Crystal & Space group & Functional & Shear modulus [GPa] & Young's modulus [GPa] \\
\hline
Al$_{2}$Si$_{2}$O$_{7}$ & P2$_{1}$/c & r2SCAN & 88 & 221 \\